First-principles data

Calculations on tetragonal Mg$_{2}$SiO$_{4}$ in I$\bar{4}$2d with HSE yield a cell parameter a of 6.956 Å and a c lattice constant of 6.501 Å.

Calculations on orthorhombic Ca$_{2}$CuO$_{3}$(100) in Immm (8.1 Å film) with SevenNet-0 (machine-learned potential) yield a surface formation energy of 1.32 J/m^2.

Calculations on Be substituting for Si in ZrSiO4 in I41/amd (12.5% Be) with r²SCAN yield a total magnetization of the cell of 2 μB and a maximum site-projected spin moment of 0.339 μB.

Calculations on hexagonal Hf$_{4}$AuC$_{2}$S in P$\bar{6}$m2 with r2SCAN+SOC yield an electronic DOS in a window of about ±0.4 eV centered on the Fermi energy of 0.409 states/eV per atom.

Calculations on orthorhombic ZnY$_{2}$GeN$_{4}$ in Fmm2 with GGA-PBEsol yield an optical transition energy (median) of 5.314 eV.

With r2SCAN-L, we obtain for a neutral W antisite on the Hf site (WHf) in rhombohedral HfW$_{2}$C$_{2}$ in R$\bar{3}$m (35-atom cell) an electronic DOS in a window of about ±0.4 eV centered on the Fermi energy of 0.438 states/eV per atom.

With r2SCAN+SOC, we obtain for orthorhombic Y$_{2}$Cu$_{2}$Ga in Immm (remark: doubtful: it includes the strain energy of another functional's geometry) a formation energy per atom of -0.43 eV per atom.

With HSE, we obtain for tetragonal NbIr$_{4}$Al$_{5}$ in P4/mmm an electronic DOS in a window of about ±0.4 eV centered on the Fermi energy of 0.184 states/eV per atom.